{"compound": "Lu₅Ge₃", "space_group": "P6₃/mcm", "method": "r2SCAN", "volume [Å³/atom]": 22.8}